Crystal, Functional, Remark, Valence band lineup (WSi2N4 measured from WS2) [eV]
WS2 on WSi2N4, r2SCAN+rVV10 with HSE06 band edges, this method failed a lab check: barrier for holes, 0.163